TiAgAl2 (P4/mmm) / r2SCAN / unscreened Drude ħω_p 4.41 eV / minimum Drude plasma frequency over polarization directions 4.29 eV / lowest plasmon energy ħω_pl 15.92 eV / solar absorptance α_s (opaque) 45 % / visible light transmission (VLT) through a 10 nm film 22 % / spectral width of the hyperbolic regime 0.00 eV
BaCaCuGe3 (Fmmm) / r2SCAN / unscreened Drude ħω_p 1.79 eV / minimum Drude plasma frequency over polarization directions 1.44 eV / lowest plasmon energy ħω_pl 12.10 eV / solar absorptance α_s (opaque) 57 % / visible light transmission (VLT) through a 10 nm film 27 % / spectral width of the hyperbolic regime 0.00 eV
La2Ir2Al (Immm) / r2SCAN / unscreened Drude ħω_p 3.52 eV / minimum Drude plasma frequency over polarization directions 2.69 eV / lowest plasmon energy ħω_pl 12.48 eV / solar absorptance α_s (opaque) 45 % / visible light transmission (VLT) through a 10 nm film 30 % / spectral width of the hyperbolic regime 0.00 eV
ZrZnSi (Pnma) / r2SCAN / unscreened Drude ħω_p 2.56 eV / minimum Drude plasma frequency over polarization directions 2.40 eV / lowest plasmon energy ħω_pl 17.16 eV / solar absorptance α_s (opaque) 45 % / visible light transmission (VLT) through a 10 nm film 23 % / spectral width of the hyperbolic regime 0.00 eV
Rb3Na4Au4 (Immm) / r2SCAN / unscreened Drude ħω_p 2.38 eV / minimum Drude plasma frequency over polarization directions 1.82 eV / lowest plasmon energy ħω_pl 2.49 eV / spectral width of the transmission window above the plasmon 0.00 eV / localized surface plasmon resonance quality factor −ε_1/ε_2 at 633 nm 0.13 / solar absorptance α_s (opaque) 55 %
Ni8BP2 (C2/m) / r2SCAN / unscreened Drude ħω_p 3.93 eV / minimum Drude plasma frequency over polarization directions 3.17 eV / lowest plasmon energy ħω_pl 19.16 eV / localized surface plasmon resonance quality factor −ε_1/ε_2 at 633 nm 0.06 / solar absorptance α_s (opaque) 43 % / visible light transmission (VLT) through a 10 nm film 26 %
CaPd3In5 (Cmcm) / r2SCAN / unscreened Drude ħω_p 3.95 eV / minimum Drude plasma frequency over polarization directions 2.88 eV / lowest plasmon energy ħω_pl 10.88 eV / localized surface plasmon resonance quality factor −ε_1/ε_2 at 633 nm 0.56 / solar absorptance α_s (opaque) 33 % / visible light transmission (VLT) through a 10 nm film 31 %
Zr2PdSb3 (P-4m2) / r2SCAN / unscreened Drude ħω_p 3.89 eV / minimum Drude plasma frequency over polarization directions 1.60 eV / localized surface plasmon resonance quality factor −ε_1/ε_2 at 633 nm 0.06 / solar absorptance α_s (opaque) 46 % / visible light transmission (VLT) through a 10 nm film 30 % / mean interband ε″ (800–2500 nm) 25
Cu3Au2Ga2 (C2/m) / r2SCAN / unscreened Drude ħω_p 6.83 eV / minimum Drude plasma frequency over polarization directions 6.64 eV / lowest plasmon energy ħω_pl 13.25 eV / localized surface plasmon resonance quality factor −ε_1/ε_2 at 633 nm 0.90 / solar absorptance α_s (opaque) 26 % / visible light transmission (VLT) through a 10 nm film 26 %
Pd3CuZn4 (P4/mmm) / r2SCAN / unscreened Drude ħω_p 6.96 eV / minimum Drude plasma frequency over polarization directions 6.78 eV / lowest plasmon energy ħω_pl 12.29 eV / localized surface plasmon resonance quality factor −ε_1/ε_2 at 633 nm 1.4 / solar absorptance α_s (opaque) 27 % / visible light transmission (VLT) through a 10 nm film 43 %
La3PdAg3 (Imm2) / r2SCAN / unscreened Drude ħω_p 3.18 eV / minimum Drude plasma frequency over polarization directions 2.91 eV / lowest plasmon energy ħω_pl 10.73 eV / localized surface plasmon resonance quality factor −ε_1/ε_2 at 633 nm 0.41 / solar absorptance α_s (opaque) 41 % / visible light transmission (VLT) through a 10 nm film 38 %
Mg2Rh3In3 (Immm) / r2SCAN / unscreened Drude ħω_p 4.46 eV / minimum Drude plasma frequency over polarization directions 3.27 eV / lowest plasmon energy ħω_pl 14.67 eV / localized surface plasmon resonance quality factor −ε_1/ε_2 at 633 nm 0.03 / solar absorptance α_s (opaque) 44 % / visible light transmission (VLT) through a 10 nm film 30 %
V2Rh9Cu (P4/mmm) / r2SCAN / unscreened Drude ħω_p 5.09 eV / minimum Drude plasma frequency over polarization directions 4.31 eV / lowest plasmon energy ħω_pl 9.33 eV / localized surface plasmon resonance quality factor −ε_1/ε_2 at 633 nm 0.59 / solar absorptance α_s (opaque) 24 % / visible light transmission (VLT) through a 10 nm film 7 %
Y2Rh3IrGa4 (P-4m2) / r2SCAN / unscreened Drude ħω_p 4.21 eV / minimum Drude plasma frequency over polarization directions 3.39 eV / lowest plasmon energy ħω_pl 13.84 eV / localized surface plasmon resonance quality factor −ε_1/ε_2 at 633 nm 0.19 / solar absorptance α_s (opaque) 39 % / visible light transmission (VLT) through a 10 nm film 26 %
BaPt5Sn2 (Immm) / r2SCAN / unscreened Drude ħω_p 3.79 eV / minimum Drude plasma frequency over polarization directions 3.42 eV / lowest plasmon energy ħω_pl 13.02 eV / localized surface plasmon resonance quality factor −ε_1/ε_2 at 633 nm 0.26 / solar absorptance α_s (opaque) 39 % / visible light transmission (VLT) through a 10 nm film 24 %
Mg4In2Sn3 (P-1) / r2SCAN / unscreened Drude ħω_p 6.64 eV / minimum Drude plasma frequency over polarization directions 6.18 eV / lowest plasmon energy ħω_pl 12.32 eV / localized surface plasmon resonance quality factor −ε_1/ε_2 at 633 nm 1.3 / solar absorptance α_s (opaque) 17 % / visible light transmission (VLT) through a 10 nm film 13 %
Mg2Ag9Al4 (P-3m1) / r2SCAN / unscreened Drude ħω_p 7.46 eV / minimum Drude plasma frequency over polarization directions 7.22 eV / lowest plasmon energy ħω_pl 10.42 eV / localized surface plasmon resonance quality factor −ε_1/ε_2 at 633 nm 0.36 / solar absorptance α_s (opaque) 27 % / visible light transmission (VLT) through a 10 nm film 22 %
Sr2Cu3ZnGa4 (P-4m2) / r2SCAN / unscreened Drude ħω_p 5.58 eV / minimum Drude plasma frequency over polarization directions 4.45 eV / lowest plasmon energy ħω_pl 12.57 eV / localized surface plasmon resonance quality factor −ε_1/ε_2 at 633 nm 1.0 / solar absorptance α_s (opaque) 29 % / visible light transmission (VLT) through a 10 nm film 32 %
L12 ZrPt3 (Pm-3m) / r2SCAN / unscreened Drude ħω_p 2.35 eV / lowest plasmon energy ħω_pl 12.85 eV / threshold photon energy ħω_ib for interband absorption 0.63 eV / solar absorptance α_s (opaque) 43 % / visible light transmission (VLT) through a 10 nm film 13 % / mean interband ε″ (800–2500 nm) 12
Y6SiSe5 (C2/m) / r2SCAN / unscreened Drude ħω_p 4.15 eV / minimum Drude plasma frequency over polarization directions 3.91 eV / lowest plasmon energy ħω_pl 1.84 eV / spectral width of the transmission window above the plasmon 0.00 eV / solar absorptance α_s (opaque) 49 % / visible light transmission (VLT) through a 10 nm film 68 %
Sr2RhCuAl4 (Amm2) / r2SCAN / unscreened Drude ħω_p 3.85 eV / minimum Drude plasma frequency over polarization directions 3.15 eV / lowest plasmon energy ħω_pl 12.80 eV / localized surface plasmon resonance quality factor −ε_1/ε_2 at 633 nm 0.58 / solar absorptance α_s (opaque) 41 % / visible light transmission (VLT) through a 10 nm film 45 %
MnNiCu2 (I-4m2) / r2SCAN / unscreened Drude ħω_p 6.33 eV / minimum Drude plasma frequency over polarization directions 6.01 eV / lowest plasmon energy ħω_pl 11.24 eV / localized surface plasmon resonance quality factor −ε_1/ε_2 at 633 nm 0.15 / solar absorptance α_s (opaque) 38 % / visible light transmission (VLT) through a 10 nm film 24 %
Ag3O4 (P21/c) / r2SCAN / unscreened Drude ħω_p 1.82 eV / minimum Drude plasma frequency over polarization directions 1.57 eV / solar absorptance α_s (opaque) 63 % / visible light transmission (VLT) through a 10 nm film 32 % / spectral width of the hyperbolic regime 0.00 eV / mean interband ε″ (800–2500 nm) 5.8
CaRhAs (I4/mmm) / r2SCAN / unscreened Drude ħω_p 3.36 eV / minimum Drude plasma frequency over polarization directions 1.77 eV / lowest plasmon energy ħω_pl 11.91 eV / solar absorptance α_s (opaque) 52 % / visible light transmission (VLT) through a 10 nm film 34 % / spectral width of the hyperbolic regime 0.05 eV